Computed values

| Crystal | Symmetry | System | measured | Functional | Remark | Result |
|---|---|---|---|---|---|---|
| CsBa₂PtAu₂ | #63 | (010)-oriented surface | - | DFT (PBE) | - | work function 1.2 eV |
| PmPdAs | P63/mmc | - | - | r2SCAN meta-GGA | - | mass per unit volume 8.57 g/cc; E_hull (compound itself excluded from the hull) -44 meV atom⁻¹; Fermi-level density of states 0.28 per eV per atom |
| H\|Ge4\|H at +0.8% strain with 18×10¹² holes per cm² | - | - | - | Quantum ESPRESSO (PBE, charged gate) | - | electric-field-induced change in Eg -34 meV; applied gate voltage -1.25 V |
| Ni₂TiAl | #225 | - | density = 6.38 g/cm³ (DO3) | r2SCAN meta-GGA | - | mass per unit volume 6.39 g/cc; crystal binding energy relative to isolated atoms 5.03 eV atom⁻¹; Fermi-level density of states 0.83 per eV per atom |
| HF/trifluoroacetic acid at 230 °C and 10000 Pa | - | - | - | B3LYP-D3(BJ) | the pressure is the additive's, beside 1,000 Pa of HF | helper's saddle-point energy on nitride -0.45 eV |
| ThAu₄Pb | #216 | (211)-oriented surface | - | r2SCAN meta-GGA | - | surface energy σ 0.8 J m⁻² |
| La₂Ga₃ | #63 | - | - | DFT (PBEsol) | - | net magnetic moment μ 0.0 μB per atom |
| Cd-doped GaP (5×10¹⁶ cm⁻³) under +0.39% strain | - | - | - | effective-mass theory with HSE06 parameters and dopant level, in ionisation statistics | - | carrier freeze-out temperature 180 K |
| BaInSiH | P3m1 | - | - | r2SCAN+rVV10 | - | calculated electronic band gap 0.8 eV |
| Zn₂TeSe | #160 | - | - | r2SCAN+rVV10 | - | mass per unit volume 5.55 g/cc; E_hull (compound itself excluded from the hull) 31 meV atom⁻¹; crystal binding energy relative to isolated atoms 2.79 eV atom⁻¹ |
| fcc platinum | - | spin-paired calculation | - | r2SCAN+rVV10 | - | formation enthalpy 0.0 eV atom⁻¹ |
| Si: silicon with 2 Cu and 1 Si added, structure 7d8fbf | - | - | - | Our DFT code (PBEsol) | - | energy relative to the starting structure 0.00 eV |
| ZrGeSb | #129 | (001)-oriented surface | - | r2SCAN+rVV10 | - | work function 5.0 eV |
| La₂MgZrO₆ | #14 | - | - | r2SCAN meta-GGA | - | net magnetic moment μ 0.0 μB per atom |
| Li₄TeI₂ | #164 | - | - | r2SCAN meta-GGA | - | ε∞ (r2SCAN) 3.75 |
| Ti2Ge2SbS | P4/nmm | - | - | r2SCAN meta-GGA | - | mass per unit volume 6.32 g/cc; E_hull (compound itself excluded from the hull) 82 meV atom⁻¹; crystal binding energy relative to isolated atoms 4.46 eV atom⁻¹; Fermi-level density of states 0.28 per eV per atom |
| K3Ir4Ge4 | I-43m | (110) surface | - | r2SCAN+rVV10 | - | surface energy σ 1.0 J m⁻² |
| SnS:N ([N] = 10^16 cm⁻³, growth temperature 500 °C, anion share 0) | - | - | - | Our DFT code (r2SCAN) | in holes, at the solubility limit | log10 doping limit (cm⁻³) 19.34 |
| Co₂NiGa₃ | #11 | - | - | r2SCAN meta-GGA | - | formation enthalpy -0.2 eV atom⁻¹ |
| HgSb2O6 | P-31m | - | - | optB86b-vdW | - | formation enthalpy -1.2 eV atom⁻¹ |
| AlTeI | #58 | - | - | r2SCAN+rVV10 | - | mass per unit volume 4.33 g/cc; E_hull (compound itself excluded from the hull) 7 meV atom⁻¹; crystal binding energy relative to isolated atoms 3.21 eV atom⁻¹ |
| LaAlSi₃O₉ | #188 | - | - | r2SCAN meta-GGA | - | net magnetic moment μ 0.0 μB per atom |
| Sn(SO₃)(SO₄) | #143 | - | - | r2SCAN+rVV10 | - | self-trapped hole (STH) binding energy 1.13 eV; self-trapped hole (STH) level above Ev 2.51 eV |
| CaRu2Si2 | I4/mmm | - | - | r2SCAN meta-GGA | - | cell volume per atom 17 Å3/atom |
| SrPt₃ | #166 | interstitial hydrogen | - | r2SCAN meta-GGA | - | H–host binding energy for a single guest atom -0.13 eV; relaxation volume of one H interstitial 5.1 Å³; M_tot(host cell + one H atom) − M_tot(host cell) 0.00 μ_B |
| vacancy-ordered double perovskite cesium hexachlorotellurate | - | gap: HSE06 | - | the Bethe-Salpeter equation (on r2SCAN's bands, from HSE06's gap) | - | first bright exciton energy (based on the HSE06 gap) 2.68 eV |
| Rh₂AlH₂ | #139 | (103)-oriented surface | - | DFT (PBE) | - | surface energy σ 1.1 J m⁻² |
| AlN containing phosphorus as an impurity | - | - | - | HSE06 configuration-coordinate curves (equal parabolas), with PBE+U band edges corrected to HSE06 | - | nonradiative hole capture barrier 0.151 eV |
| GaSe:Cd ([Cd] = 10^17 cm⁻³, growth temperature 750 °C, anion share 1) | - | - | - | HSE06 defect energies in mass action | - | base-10 logarithm of the hole concentration per cm³ 15.79; log₁₀ of the concentration of compensating charges in cm⁻³ 14.04 |
| Heusler Cu₂ZrAl | #225 | (110)-oriented surface | - | DFT (PBE) | - | work function 4.3 eV |
| SrPd₂As₂ | #139 | - | - | r2SCAN meta-GGA | - | formation enthalpy -0.8 eV atom⁻¹ |
| Rh on Rh(100), at 570 K and 0.05 ML/s | - | - | - | PBE hop and exchange barriers with kinetic Monte Carlo | - | proportion of atoms substituted into the seed layer by exchange 0.0 % |